cubic Al₃S₄ [Fd3̄m], V(S) (q = 0) defect, 56-atom host supercell | DFT (PBEsol) | density of states N(E) averaged over approximately EF ± 0.4 eV 0.196 states/eV per atom
SnGe₅S₃Se₃, sheet | DFT (PBE) (remark: doubtful: the k-points may have missed a band edge, or a crossing of bands) | electron affinity χ 3.4 eV
MnP-type WP (0 0 1), 9.3 Å thick layer | DFT (PBEsol) | surface energy 2.5 J/m2
rhombohedral In₂Ga₂TeS₃ [R3m] | MACE-MPA-0+D3(BJ) (machine-learned potential) (remark: doubtful: the cell is unstable against strain in DFT) | G_VRH 17.60 GPa | polycrystalline Young's modulus (Hill) 43.91 GPa | C11 59.65 GPa | C12 21.55 GPa | C13 10.66 GPa | C33 57.02 GPa
MnCo [P-6m2], (11-20) surface, 7.3 Å film | DFT (r2SCAN) (remark: doubtful) | work function φ 4.5 eV
tetragonal HfTi₂N₃ (1 1 0) [I4/mmm], 4.4 Å thick layer | DFT (PBE) | ⟨dNN⟩ 2.090 Å | separation of the film's two opposite outermost atomic planes 2.319 Å | minimum interatomic distance 2.076 Å
BiSbS₃, Sb(S) (q = 0) defect (next to 1 Bi and 2 Sb) in a sheet, 20-atom host supercell | PBE+D3 (remark: doubtful) | work function φ 5.9 eV
tetragonal Ga₂AlPAs₂ (1 0 0) [I4̄m2], 5.9 Å thick layer | DFT (PBEsol) | ⟨dNN⟩ 2.399 Å | separation of the film's two opposite outermost atomic planes 4.505 Å | minimum interatomic distance 2.350 Å
monoclinic GeSiO₄ [P2₁] | DFT (PBEsol) | average high-frequency dielectric constant 2.582 | long-wavelength index of refraction (isotropic average) 1.607
Sn2GeSi [R3m], neutral Ge vacancy, 28-atom cell, from the pure elements | DFT (PBEsol) | E_form 1.7 eV
tetragonal Sr₂TiSnO₆ [P4/mmm] | DFT (r2SCAN) (remark: doubtful) | harmonic mean of the directional hole effective masses 1.138 m0
monoclinic Bi₂Sb₄Se₆Te₃ [C2/m], sheet, 1 monolayer | PET-MAD-S 1.6+D3(BJ) (machine-learned potential) | formation energy from the elements -0.2 eV/atom
CaBe2CS [P3m1] | HSE06@PBE | calculated E_gap 2.2 eV
rhombohedral Ga₂AlInO₆ [R3] | DFT (PBEsol) (remark: doubtful: it includes the strain energy of another functional's geometry) | formation energy from the elements -2.2 eV/atom
rhombohedral InAlN₂ (101̄0) [R3̄m], 5.4 Å thick layer | DFT (PBEsol) (remark: doubtful) | work function φ 4.3 eV
Cu₂S, (001) film, thickness ≈ 8 Å, Ag substituted for the outermost Cu | DFT (PBEsol) | ionisation energy 4.0 eV